## PbMn2O6 in P-31m, V substituting for Mn, 1 in 6
GGA-PBEsol results
remark: not the ground state
electronic density of states near the Fermi level (within about 0.4 eV): 0.307 states/eV per atom
near-EF spin polarization: 42.20 %
total spin magnetic moment of the cell: 13.87 μ_B
largest atomic spin magnetic moment: 2.329 μ_B

## Ba3AlSb2O9 in P-3m1, S substituting for O (next to 2 Sb), 1 in 18
HSE06 hybrid DFT results
electronic density of states near the Fermi level (within about 0.4 eV): 0.056 states/eV per atom

## NP-LaPdSn
optB88-vdW results
electronic density of states near the Fermi level (within about 0.4 eV): 0.731 states/eV per atom

## Zr₆CoSn₂ in P6̄2m
DFT-LDA results
electronic density of states near the Fermi level (within about 0.4 eV): 1.071 states/eV per atom

## La₄PoTe₃ in Pm3̄m, neutral vacant Te site (Va_Te), 32 atoms per supercell
GGA-PBEsol results
electronic density of states near the Fermi level (within about 0.4 eV): 0.755 states/eV per atom

## Al3Cu2 in P-3m1, Bi dopant on an Al site (11-fold site), 1 of 18 replaced
TASK results
electronic density of states near the Fermi level (within about 0.4 eV): 0.217 states/eV per atom

## MgCu₉In₂ in C2/m, neutral C at an interstitial site (Cᵢ), 36 atoms per supercell
GGA-PBEsol results
electronic density of states near the Fermi level (within about 0.4 eV): 0.341 states/eV per atom

## La₃BiO in R3̄m
HSE03 results
electronic density of states near the Fermi level (within about 0.4 eV): 0.926 states/eV per atom